compound & case & functional & remark & result \\
\hline
Te₃₃.₃₃O₆₆.₆₇ glass & S_{O} center, averaged over sites & HSE06 & this method failed its lab check; a learned potential made the glass & (+/2+) double donor level above the valence band 2.04 eV; (+/2+) double donor level below the conduction band 1.88 eV; (0/+) donor level above the valence band 0.87 eV; (0/+) donor level below the conduction band 3.06 eV; (-/0) acceptor level above the valence band 3.33 eV; (-/0) acceptor level below the conduction band 0.59 eV \\
Si₄₀N₄₀O₂₀ glass & S_{O} center, averaged over sites & HSE06 & this method failed its lab check in oxides; a learned potential made the glass; often metastable & (+/2+) double donor level above the valence band -0.32 eV; (+/2+) double donor level below the conduction band 5.00 eV; (0/2+) transition level above the valence band 0.00 eV; (0/2+) transition level below the conduction band 4.69 eV \\
amorphous Ti81Ta19 oxide & - & r2SCAN with HSE06's shift & a learned potential made the glass & calculated Tauc band gap 3.995 eV; real part of the refractive index at 633 nm 2.403 \\
33.3Al₂O₃·66.7SiO₂ glass & - & HSE06 & a learned potential made the glass & calculated band gap including tail states 5.655 eV \\
74HfO₂·26SrO glass & - & r2SCAN with HSE06's shift & a learned potential made the glass & calculated Tauc band gap 5.479 eV; real part of the refractive index at 633 nm 1.993 \\
Al₅₀N₅₀ glass & V_{N} center & HSE06 & this method missed its lab check in oxides; a learned potential made the glass & site-to-site standard deviation of the vertical transition level (+3 → +2) relative to the valence band maximum 0.54 eV; site-to-site standard deviation of the vertical transition level (+2 → +1) relative to the valence band maximum 0.51 eV; site-to-site standard deviation of the vertical transition level (0 → +1) relative to the valence band maximum 0.44 eV \\
amorphous Si55Ge45 oxide & - & r2SCAN+rVV10 & a learned potential made the glass; the cells have voids & electronic dielectric constant 2.32; ε_s 4.37 \\
Ge₂₈Sb₉Te₆₃ glass & - & r2SCAN+rVV10 & a learned potential made the glass; its conductivities tend to be high & Cahill-Watson-Pohl minimum thermal conductivity at T = 300 K 0.26 W/mK; κ_min (Cahill-Pohl, high-T limit) 0.26 W/mK; longitudinal sound velocity v_l 2.36 km/s; shear sound velocity 1.28 km/s \\